First-principles data

MS-PBEl gives neutral interstitial lithium in monoclinic BiMg2Na3O6 (C2/m, #12) (calculated in a cell of 36 atoms) a net spin moment of the cell of 0.926 μB and a largest spin moment on one atom of 0.164 μB.
GGA-PBEsol gives a zinc dopant on a copper site in orthorhombic CuYO3 (Pbcm, #57) (site fraction 1/8) (remark: doubtful) a calculated widest gap near the Fermi level of 0.514 eV.